Computed values

According to ωB97M-V without VV10//ωB97X-D3(BJ), gaseous SnHMe (name: hydrido(methyl)tin) (remark: not checked against measurements) has a mean static electronic polarizability of 9.21 Å³.
According to ωB97M-V without VV10//ωB97X-D3(BJ), gaseous SeHI (name: hydridoiodoselenium) (remark: not checked against measurements) has a mean static electronic polarizability of 9.59 Å³.
At the ωB97M-V without VV10//ωB97X-D3(BJ) level, gaseous WH2F2 (name: difluorodihydridotungsten) (remark: not checked against measurements; a ground state's spin is unsure) shows a mean static electronic polarizability of 6.32 Å³.
At the ωB97M-V without VV10//ωB97X-D3(BJ) level, gaseous SiBr(OMe) (name: bromo(methoxo)silicon) (remark: not checked against measurements) shows a mean static electronic polarizability of 10.3 Å³.
According to ωB97M-V without VV10//ωB97X-D3(BJ), gaseous SnH(NH2) (name: amidohydridotin) (remark: not checked against measurements) has a mean static electronic polarizability of 8.36 Å³.
At the ωB97M-V without VV10//ωB97X-D3(BJ) level, gaseous SnH2 (name: tin dihydride) (remark: not checked against measurements) shows a mean static electronic polarizability of 7.22 Å³.
At the ωB97M-V without VV10//ωB97X-D3(BJ) level, gaseous In(allyl)Me2 (name: (allyl)dimethylindium) (remark: not checked against measurements) shows a mean static electronic polarizability of 15.4 Å³.
At the ωB97M-V without VV10//ωB97X-D3(BJ) level, gaseous BH3(OH2) (name: aquatrihydridoboron) (remark: not checked against measurements) shows a mean static electronic polarizability of 4.14 Å³.
At the ωB97M-V without VV10//ωB97X-D3(BJ) level, gaseous AlCl2(OH2) (name: aquadichloroaluminium) (remark: not checked against measurements) shows a mean static electronic polarizability of 10.6 Å³.
According to ωB97M-V without VV10//ωB97X-D3(BJ), gaseous SiMe4 (name: tetramethylsilane) (remark: not checked against measurements) has a mean static electronic polarizability of 11.6 Å³.
At the ωB97M-V without VV10//ωB97X-D3(BJ) level, gaseous SiCl2(thf) (name: dichloro(tetrahydrofuran)silicon) (remark: not checked against measurements) shows a mean static electronic polarizability of 16.4 Å³.
According to ωB97M-V without VV10//ωB97X-D3(BJ), gaseous SbOBr (name: bromooxoantimony) (remark: not checked against measurements) has a mean static electronic polarizability of 9.57 Å³.
According to ωB97M-V without VV10//ωB97X-D3(BJ), gaseous Ir(OH)2 (name: dihydroxoiridium) (remark: not checked against measurements; a ground state's spin is unsure; spin-contaminated) has a mean static electronic polarizability of 7.26 Å³.
According to ωB97M-V without VV10//ωB97X-D3(BJ), gaseous InMe2I (name: iododimethylindium) (remark: not checked against measurements) has a mean static electronic polarizability of 14.9 Å³.
According to ωB97M-V without VV10//ωB97X-D3(BJ), gaseous PH (name: phosphorus monohydride) (remark: not checked against measurements) has a mean static electronic polarizability of 4.28 Å³.
According to ωB97M-V without VV10//ωB97X-D3(BJ), gaseous ReI (name: rhenium monoiodide) (remark: not checked against measurements; a ground state's spin is unsure) has a mean static electronic polarizability of 13.0 Å³.